Calculated properties

formula	space group	system	theory	remark	result
alpha-cristobalite SiO2 (101) surface, single silanol coverage 4.9 /nm²	-	reaction O-GaEt2* + O3 → O-GaEt(OOOEt)* (oxidant's insertion; following O-H* + GaEt3 → O-GaEt2* + C2H6; the grafted Ga is bonded to one O and one OH of the surface), surface cell area 1.63 nm²	transition-state theory on r²SCAN+rVV10	not checked against measurements; a barrierless path may exist; a higher saddle may lie on the way; one determinant describes ozone poorly; the saddle covers only a later part of the step	log10 of the rate constant of crossing the barrier in s⁻¹ (from the start of the path, 100 °C) 11.6; log10 of the rate constant of crossing the barrier in s⁻¹ (from the start of the path, 200 °C) 11.7; log10 of the rate constant of crossing the barrier in s⁻¹ (from the start of the path, 300 °C) 11.7; log10 of the rate constant of crossing the barrier in s⁻¹ (from the start of the path, 400 °C) 11.8
Si(OH)3-OH + OH⁻ in water (Si-O bond cleavage)	-	etchant at 1 mol/L, no additional explicit waters, associative path	LC-ωPBE-D3(BJ)/SMD//B3LYP-D4	this method missed its lab check; with so few waters the barrier may be far off	Gibbs energy barrier at 25 °C (largest rise from the reactants or any minimum reached first) 59.4 kJ/mol; log10 of the Eyring rate per bond in s⁻¹ (25 °C, 1 mol/L of etchant) 2.4
GaCl3 adsorbed on H-terminated Si(111), with one H on each top Si atom	-	molecularly adsorbed at 0.87 per nm²	r²SCAN+rVV10	-	shortest bond from adsorbate Ga to surface H 1.85 Å; largest change in Ga-Cl bond length on adsorption 0.027 Å
amorphous 1:1:2 indium-gallium-zinc oxide	-	Ga atom (bonded to 4 O; 2.29 Å from the defect) at interstitial H (charge -1; as a hydroxyl; nearest metals Ga at 2.3 Å, Zn at 2.5 Å, Ga at 2.5 Å, Ga at 2.8 Å and Zn at 3.0 Å)	LAK on r²SCAN geometries	such values missed their lab check; a learned potential made the glass; metals trap two of the electrons, and in HSE06 such forms are almost never as stable as charge +1; includes a lasting rearrangement of the glass	quadrupole coupling C_Q of ⁷¹Ga 11.9 MHz
dissociation of HCO* into CO* and H* on the Si-terminated HfSi(210) surface (lattice parameters b < c < a)	-	-	harmonic transition-state theory on optB88-vdW//rev-vdW-DF2	the same calculation in rev-vdW-DF2 missed its lab check on barriers	log10 of the forward rate constant in s⁻¹ (200 °C) 7.4; log10 of the forward rate constant in s⁻¹ (300 °C) 8.5; log10 of the forward rate constant in s⁻¹ (400 °C) 9.3; log10 of the backward rate constant in s⁻¹ (300 °C, per site at unit coverages) 9.3
SiC	P63mc	interstitial N at the Si core of the Frank partial of vacancy type, 4H polytype, Burgers vector 1/4[0001], line along ⟨11-20⟩, fault plane (0001), lowest core structure found, one defect per 12.3 Å of line	HSE06 on r²SCAN geometries	not checked against measurements	most stable charge state (at the core, Fermi level at mid-gap) 0.00 e; most stable charge state (in the bulk, Fermi level at mid-gap) 0.00 e; transition level above the bulk valence band (+1/0, at the core) 1.41 eV; transition level above the bulk valence band (0/-1, at the core) 1.99 eV; transition level above the bulk valence band (+3/+1, in the bulk) 0.67 eV; transition level above the bulk valence band (+1/0, in the bulk) 0.92 eV
the reaction MoOCl3* → MoOCl2* + Cl* on Si-terminated Mo5Si3(110)	-	-	optB88-vdW//rev-vdW-DF2	this method puts whole depositions too far uphill; a bond is so stretched that an adsorbate may be little more than its pieces	reaction energy (each species adsorbed separately) -0.72 eV
Si-doped 2H-WS2 (P63/mmc) with 2.08% of S sites substituted (7.7×10²⁰ cm⁻³)	-	periodically doped bulk layered solid, neutral dopants, cell held at the pristine r2SCAN+rVV10 size and shape, no spin-orbit interaction	r²SCAN on r²SCAN+rVV10 geometries	not checked against measurements; one dopant per cell can't show mixed charge states	number of free carriers per dopant in the host's bands 0.00
the gas-phase protolysis Si(OCH3)4 + HCl → SiCl(OCH3)3 + CH3OH	-	-	CCSD(T)//ωB97X-D3(BJ)	-	reaction enthalpy at 298 K 14.6 kJ/mol
non-crystalline In-Ga oxide of metal composition In:Ga = 3:1	-	O atom (bonded to 2 In and 1 Ga; 1.74 Å from the defect) at interstitial H (charge -1; as a hydroxyl; nearest metals Ga at 2.4 Å, In at 2.4 Å, In at 2.5 Å, In at 2.7 Å and In at 3.5 Å)	LAK on r²SCAN geometries	such values missed their lab check; a learned potential made the glass; metals trap two of the electrons, and in HSE06 such forms are almost never as stable as charge +1; includes a lasting rearrangement of the glass	quadrupole coupling C_Q of ¹⁷O 4.00 MHz
germanium–germanium bond cleavage of Ge(OGeH3)2(GeH3)–GeH3 by HF2⁻ in water, modelling germanium under its native oxide	-	explicit solvation by 3 extra waters, 1 molar etchant, direct channel, not via an adduct	PBE0-D3(BJ)/SMD//B3LYP-D4	this method missed its lab check; in ωB97M-V/SMD it lies below a neighboring minimum, so is no barrier from that side	Gibbs energy of the third transition state relative to the separated reactants (H transfer, 25 °C) 114.7 kJ/mol
Re5/Al(111)	-	energetically best arrangement flat on the substrate	r²SCAN+rVV10	the flat form may be barely stable, or a saddle	shortest Re-Re distance within the cluster 2.38 Å; shortest distance to a surface Al atom 2.41 Å; net Hirshfeld spin moment on the cluster 1.1 μB; adhesion energy against the free cluster frozen in this shape (positive if bound) 14.30 eV
bare monoclinic HfO2(-111)	-	band of the Hf-N stretch of N bonded to two C and Hf (mixed with the torsion of CH3 bonded to N; one mode per cell) at the reacting site after the step SiMe2(NMe2)2 → SiMe2(NMe2)* + NMe2*, 1.3 nm² cell	rev-vdW-DF2	such values missed their lab check in r2SCAN+rVV10; the product may have lower forms; less sure, as it couples to atoms that were held	harmonic wavenumber 309 cm-1
reaction Al(EtCp)(CH3)2* → Al(EtCp)(CH3)* + CH3* on Al-terminated NiAl(100)	-	-	harmonic transition-state theory on r²SCAN+rVV10//rev-vdW-DF2	the same calculation in rev-vdW-DF2 missed its lab check on barriers; an adsorbate's ring lies on the surface, and has nearly left its metal	log10 of the forward rate constant in s⁻¹ (200 °C) 7.9; log10 of the forward rate constant in s⁻¹ (300 °C) 8.8; log10 of the forward rate constant in s⁻¹ (400 °C) 9.5; log10 of the backward rate constant in s⁻¹ (300 °C, per site at unit coverages) 6.8
Mn diffusion along the coincidence interface between Cu (111) and the Ta-terminated (0001) face of WC-type TaN	-	commensurate 4:3 interface supercell, rotated 30°, TaN strained -0.6%/-0.6%	PBEsol	the same calculation in r2SCAN missed its lab check; an idealized interface	segregation energy from its most stable site in bulk Cu (negative if bound) -0.17 eV
gas-phase protolysis Sc(acac)3 + HI → Sc(acac)2I + Hacac	-	Hacac: acetylacetone (enol), acac: acetylacetonate	ωB97X-D3(BJ)	-	reaction entropy at 298 K and 1 bar 37.9 J/(mol K); zero-point contribution to the reaction enthalpy 15.8 kJ/mol
ordered Hf0.5Zr0.5O2	Pc, monoclinic	tungsten replacing hafnium neighboring magnesium replacing hafnium (W_Hf–Mg_Hf), polar orthorhombic phase, Hf and Zr in alternate (001) planes, charge -2, spin 1, about C1 symmetry, nucleus: Hf with 7 O at 2.05 to 2.25 Å, 3.53 Å from the atom with the most spin	r²SCAN on HSE06 geometries	-	net spin on the atom (in its Voronoi cell) 0.003 electrons
non-crystalline Ga-Zn oxide of metal composition Ga:Zn = 1:5	-	nearest metal to an H on metal at an O vacancy holding two H (charge 0)	r2SCAN	such values missed their lab check; a learned potential made the glass; most sites include a lasting rearrangement of the glass	size of the quadrupole coupling C_Q of ⁷¹Ga (highest of 6 sites where that is Ga) 22.3 MHz; scatter (1σ) of the size of the quadrupole coupling C_Q of ⁷¹Ga (over 6 sites where that is Ga) 6.7 MHz
titanium	P6_3/mmc, hexagonal	self-supporting film (orientation (10-11), thickness 2.9 nm), 26 atomic layers thick, Ti termination on both sides, each cut 0.37 Å above the adjacent plane, at 300 K, current ∥ [1-210], atomic-sphere projection	r2SCAN	magnetic here, unlike the bulk, perhaps spuriously; functionals differ widely on its moments	share of the ballistic conductance (layer 25 from the top) 4.1 %; share of the ballistic conductance (layer 26 from the top) 3.1 %
(Y, W)-codoped t-ZrO2 (P42/nmc) with dopants on 6.25% and 3.12% of cation sites, respectively	-	unstressed, disorder represented by a single Zr29Y2WO64 quasirandom cell	HSE06	not checked against measurements	shortest edge of the pseudocubic cell 5.090 Å; middle edge of the pseudocubic cell 5.107 Å; longest edge of the pseudocubic cell 5.196 Å
an N dangling bond (backed by two Si and one Ga) with added F near the interface of Si3N4 on the polar faces of GaN	-	1.4 Å into the amorphous Si3N4 from interface 1, the Ga face, (0001), of GaN against Si3N4	HISS	one site in one model; the site was built around H, so may be tight; a lower structure may be missing; not checked against measurements	binding energy (positive if bound) relative to a free F atom (Fermi level at mid-gap of GaN) 1.07 eV; binding energy (positive if bound) relative to a free F atom (Fermi level at the CBM of GaN) -0.96 eV
Ta2O5 (amorphous)	-	reaction Ta-O + H2S → Ta-SH + H-O of one molecule with one Ta-O bond, site selected as typical, Ta–O distance 1.9 Å, first shell of 6 O for the attacked Ta and 2 Ta for the leaving O, Ta–O–Ta = 141°	r²SCAN on r²SCAN+rVV10 geometries	barely checked against measurements; a learned potential made the glass; other bonds change too; probably about 0.2 eV too low, to judge by coupled cluster on molecules; the search is unsure in glasses with a metal; the attacked bond doesn't fully break	transition-state energy (relative to the free gas and the empty glass) 2.65 eV; activation barrier (from the molecule's lowest state beside the bond) 0.53 eV
cubic indium sesquioxide	-	missing indium atom neighboring gallium replacing indium (v_In–Ga_In), In sites: CN = 6 to O, d_avg = 2.19 Å, and CN = 6 to O, d_avg = 2.19 Å, M = 1 μB (q = -2), 0 μB (q = -3), metastable at q = -3	r2SCAN	one charge is never the lowest (negative U)	mass-weighted displacement ΔQ between the charge states (-2/-3) 2.84 amu^½ Å; largest displacement of an atom between the charge states (-2/-3) 0.18 Å
PSG with a 1:8 P:Si atomic ratio (modeled as Si32P4O74)	-	reaction Si-O + CH3OH → Si-OCH3 + H-O of one molecule with one Si-O bond, site selected as typical, Si–O distance 1.61 Å, first shell of 4 O for the attacked Si and 2 Si for the leaving O, Si–O–Si = 132°	transition-state theory on r²SCAN+rVV10	not checked against measurements; the glass is a bond-switching model; no tunnelling or back reaction	log10 of the prefactor in s⁻¹ (including the zero-point term, 900 °C) 11.5
C-for-O substitution with extra H near the interface of a-SiO2 capping a-InGaZnO4 (model 2)	-	distance from interface 1 into the amorphous SiO2: 1.7 Å	r2SCAN	one site in one model; a metastable level in HSE06; the passivant doesn't stay bonded at the defect; includes a wider rearrangement of the stack; an unsure charge correction; the same calculation in HSE06 missed its lab check	transition level above valence band of amorphous InGaZnO4 (+4/+3) 1.03 eV
SiO2/4H-SiC(1-100) interface	-	C atom (bonded to 1 C at 1.66 Å and 3 Si at 1.88 to 1.94 Å; bonded to the added C; 1.3 Å into the 4H-SiC from the interface) at C on Si's site (charge 0; 2.0 Å into the 4H-SiC from the interface) in a stack	HSE06	one small model of the interface	intrinsic-atomic-orbital (IAO) charge of C (ground state) -0.82 e
orthorhombic HfO2 (Pbcn, nonpolar) doped with 6.25 cation% La and 3.12 anion% H	-	unstressed, disorder represented by a single Hf30La2O62H2 quasirandom cell	PBEsol	not checked against measurements	computed band gap (counting any defect levels) 4.5 eV
reaction EtCpH* → (EtCp)* + H* on Al/Ru-terminated RuAl(110)	-	EtCpH: 1-ethylcyclopentadiene	r²SCAN+rVV10//rev-vdW-DF2	the same calculation in rev-vdW-DF2 missed its lab check; the slab's lower magnetic state isn't used	activation barrier from the adsorbed reactant 0.26 eV; energy of the transition state relative to the gas-phase reactant -2.12 eV
amorphous 1:3:2 indium-gallium-zinc oxide	-	O atom (of a hydroxyl; neighbours Ga at 1.91 Å (which has 5 O), Zn at 2.07 Å (5 O); H at 0.971 Å; 0.97 Å from the defect) at interstitial H (charge +1; as a hydroxyl; nearest metals Ga at 2.3 Å, Ga at 2.4 Å, Zn at 2.5 Å, Zn at 2.9 Å and Ga at 3.1 Å)	LAK on r²SCAN geometries	such values missed their lab check; a learned potential made the glass; includes a lasting rearrangement of the glass	quadrupole coupling C_Q of ¹⁷O -6.76 MHz; field-gradient asymmetry η 0.66
PtSi	Pnma	MnP-type structure, axes b < a < c	r2SCAN	-	Bader charge of Si (on the site beside 6 Pt and 2 Si) 1.19 e; Bader charge of Pt (on the site beside 6 Si and 4 Pt) -1.19 e
Sn-site As in free-standing 1T-SnSe2 single layer	-	-	r²SCAN+rVV10	not checked against measurements	formation energy when neutral (from solid As and α-Sn) 1.66 eV
HfSiO4	I41/amd	B on Si's site next to interstitial H, charge -1, spin 1/2, about C1 symmetry, nucleus: H with 1 O at 0.97 Å, part of the defect, 2.1 Å from the atom with the most spin	r²SCAN on HSE06 geometries	this charge is never the stable one	isotropic ¹H hyperfine coupling a -0.06 MHz; axial ¹H hyperfine coupling b (A∥ = a + 2b) 2.40 MHz; net spin on the atom (in its Voronoi cell) 0.003 electrons